Calculated properties

r2SCAN meta-GGA run on orthorhombic nickel monosilicide [Pnma], Sn_Si (remark: not checked against measurements) finished: heat of solution of tin (references: bulk Sn and bulk Si) = 1.29 eV
r2SCAN meta-GGA run on cubic scandium trialuminide [Pm-3m], bound F–vacancy pair, with the vacancy on the Al site,, F adjacent to 1 Al and 2 Sc, including the cost of creating the Al vacancy, relative to gas-phase F2 and pure aluminum (remark: not checked against measurements) finished: solution energy E_sol excluding zero-point energy = -1.77 eV, solution energy E_sol including zero-point energy = -1.76 eV
PBEsol on r²SCAN geometries run on excess Mo atom in non-crystalline Si4O5N2, q = +3, EF = Eg/2 above the VBM, average of the lowest-energy sites of all cells (remark: not checked against measurements; a learned potential made the glass) finished: solution energy relative to bulk Mo = 7.59 eV, solution energy relative to an isolated Mo atom = 0.47 eV
PBEsol on r²SCAN geometries run on Ti2CN [I41/amd], Al on N's site, an ordered alloy (remark: not checked against measurements) finished: Al impurity formation energy, referenced to bulk Al and N2 = 7.74 eV
r2SCAN meta-GGA run on cubic tungsten [Im-3m], N_i, energetically preferred site, N with 6 neighboring W, referenced to N2 gas (remark: this method missed its lab check on heats of solution) finished: solution energy E_sol excluding zero-point energy = 1.50 eV, solution energy E_sol including zero-point energy = 1.53 eV
rev-vdW-DF2 on r²SCAN+rVV10 geometries run on amorphous SiO2 (low density), one HF molecule, most stable site in a single supercell, center 2.54 Å from the nearest unperturbed host atom, shortest guest–host distance d(H–O) = 1.64 Å (remark: not checked against measurements; the glass is a bond-switching model) finished: insertion energy (from the gas phase, negative when bound) = -0.44 eV
RPBE on r²SCAN geometries run on trigonal ditungsten carbide [P-31m], Ni_C, lowest-energy inequivalent site (remark: not checked against measurements) finished: solution energy of Ni relative to bulk Ni and diamond = 3.51 eV
RPBE on rescaled r²SCAN geometries run on cubic copper [Fm-3m], Cl_i, ground-state site, Cl–Cu coordination number 6, chlorine uptake from HCl with H2 evolution (remark: not checked against measurements; the small cell strains the interstitial, raising its energy) finished: solution energy E_sol excluding zero-point energy = 4.86 eV, heat of solution with the ZPE correction calculated in r2SCAN = 4.86 eV
r²SCAN+rVV10 run on amorphous sp²-bonded BN, one Kr atom, at one cell's lowest site, centred 2.87 Å from the nearest atom of the undisturbed glass, closest contact Kr to N 3.05 Å (remark: not checked against measurements; the glass is a bond-switching model) finished: insertion energy (from the gas phase, negative when bound) = 0.03 eV, zero-point energy correction to the solution energy = 0.02 eV
PBE0-D3(BJ) on r²SCAN+rVV10 geometries run on amorphous Si40O40N18C10H14 cell representing SiOCN with 11 at.% H, one HF molecule, most stable site in a single supercell, center 1.83 Å from the nearest unperturbed host atom, shortest guest–host distance d(H–N) = 1.45 Å (remark: not checked against measurements; the glass is a bond-switching model; for the intact gas, which may also react with the glass) finished: insertion energy (from the gas phase, negative when bound) = -0.78 eV
r²SCAN+rVV10 on r²SCAN geometries run on borosilicate glass (4 B : 15 Si) with a single Al interstitial, q = +2, EF = Eg/2 above the VBM, average of the lowest-energy sites of all cells (remark: not checked against measurements; the glass is a bond-switching model) finished: solution energy relative to bulk Al = 3.06 eV, solution energy relative to an isolated Al atom = -0.68 eV
PBEsol on r²SCAN geometries run on excess Au atom in non-crystalline Ta50N32O18, largest interstitial voids as initial sites, relaxed, arithmetic mean over sites (remark: not checked against measurements; a learned potential made the glass) finished: solution energy relative to bulk Au = 0.74 eV
PBEsol on r²SCAN geometries run on interstitial La in OH-containing a-SiO2 at one OH group per six Si, q = +2, EF = Eg/2 above the VBM, average of the lowest-energy sites of all cells (remark: not checked against measurements; the glass is a bond-switching model; charge or spin leaves the guest in some cells) finished: solution energy relative to bulk La = -0.84 eV, solution energy relative to an isolated La atom = -5.59 eV
r2SCAN meta-GGA run on cubic zirconium nitride [Fm-3m], Pt_Zr, chemical-potential range limited by precipitation of the pure elements or by vacancies forming spontaneously, without other compounds as competing phases (remark: not checked against measurements) finished: solution energy of Pt under Zr-rich conditions, relative to bulk Pt = 4.81 eV, solution energy of Pt under N-rich conditions, relative to bulk Pt = 2.59 eV
rev-vdW-DF2 on r²SCAN+rVV10 geometries run on hydrogenated amorphous silicon carbonitride (SiCN:H) with 39% H (modelled as Si36N22C28H54), one N2 molecule, at one cell's lowest site, centred 2.17 Å from the nearest atom of the undisturbed glass, closest contact N to H 2.57 Å (remark: not checked against measurements; the glass is a bond-switching model) finished: insertion energy (from the gas phase, negative when bound) = -0.12 eV
rev-vdW-DF2 on r²SCAN+rVV10 geometries run on non-crystalline La2O3, one H2O molecule, most stable site in a single supercell, center 2.45 Å from the nearest unperturbed host atom, shortest guest–host distance d(H–O) = 1.51 Å (remark: not checked against measurements; a learned potential made the glass; bonds of the glass change; for the intact gas, which may also react with the glass; the energy may include a settling of the glass) finished: insertion energy (from the gas phase, negative when bound) = -0.78 eV